Simulation summary

According to r²SCAN, Ta3Rh7 (C2/m) has an interband contribution to ε_2 at 3 eV of 30 and an interband contribution to ε_2 at 5 eV of 12.